Calculated properties

CuSbSe (space group No. 62), (100) face, top layer CuSe, then Sb by r2SCAN → direction-averaged surface stress (tensile positive) -0.1 N/m